DFT results

transition-state theory on optB88-vdW//r²SCAN+rVV10 predicts that the reaction Ru(EtCp)(NC4H4) → C11H12NRu* + H* (by C-H scission, on the surface's metal atoms; Ru(EtCp)(NC4H4) = (ethylcyclopentadienyl)(pyrrolyl)ruthenium) on clean TiN(100) surface (cell footprint 1.16 nm², gas pressure set to 10 Pa) (remark: r2SCAN+rVV10 missed its lab check on sticking probabilities; a lower, reacted state exists; a structure isn't fully relaxed) has a log10 of the rate constant of the reaction from the adsorbed state in s⁻¹ (250 °C) of 4.4.
transition-state theory on ωB97M-V//r²SCAN+rVV10 predicts that tricarbonyl(trimethylenemethane)ruthenium adsorbed on a full inhibitor layer of aniline (bound by aniline → C6H6N* + H*; 1.7 per nm²) on bare amorphous HfO2 (1.19 nm² cell, gas at 10 Pa) (remark: not checked against measurements; one patch of a glass that a learned potential made; with estimated vibrations) has a log10 of the equilibrium fractional coverage by the intact molecule, ignoring reactions (250 °C) of -6.4.
transition-state theory on optB88-vdW//r²SCAN+rVV10 gives the reaction C9H13O3Si* + H2O → SiPh(OMe)3 + OH* at a full inhibitor layer of trimethoxy(phenyl)silane (bound by SiPh(OMe)3 → SiC9H13O3* + ½ H2; 1.3 per nm²) on clean W(110) (cell footprint 1.48 nm², gas pressure set to 10 Pa) (remark: r2SCAN+rVV10 missed its lab check on layers' densities and losses; a higher saddle may lie on the way; crowded by its periodic images; includes a rearrangement of the surface; some of the layer's molecules broke further as it was packed; the loss may only thin the layer) a log10 of the net rate per site in s⁻¹, ignoring competing reactions (150 °C) of -13.4, a log10 of the net rate per site in s⁻¹, ignoring competing reactions (250 °C) of -6.6, a log10 of the net rate per site in s⁻¹, ignoring competing reactions (350 °C) of -3.1 and a log10 of the net rate per site in s⁻¹, ignoring competing reactions (450 °C) of -1.3.
transition-state theory on HSE06-D3(BJ)//r²SCAN+rVV10 gives bis(cyclopentadienyl)nickel adsorbed on methylated a-SiO₂ (SiOCH model) with 2.8 Si-CH₃ and 1.4 OH per nm² (in-plane cell area 1.45 nm²) (remark: not checked against measurements; one patch of a glass that a learned potential made; the slab may have a lower form) a Arrhenius activation energy of molecular desorption (250 °C) of 0.58 eV, a log10 of the rate constant of molecular desorption in s⁻¹ (150 °C) of 9.5, a log10 of the rate constant of molecular desorption in s⁻¹ (250 °C) of 10.8, a log10 of the rate constant of molecular desorption in s⁻¹ (350 °C) of 11.7 and a log10 of the rate constant of molecular desorption in s⁻¹ (450 °C) of 12.3.